Crystal & Space group & Functional & Electron mean free path due to electron-phonon scattering at 300 K [nm] & Phonon contribution to the electrical resistivity at 300 K [uOhm cm] & measured \\
\hline
W2MoMnB4 & Pmm2 & phonons alone in PBEsol, with the spins held in order, at 300 K & 6.0 & 19.44 & - \\
Mn$_3$B$_4$ & Immm, No. 71 & phonons alone in PBEsol, with the spins held in order, at 300 K & 3.2 & 33.83 & resistivity 62 μΩ cm (293 K) \\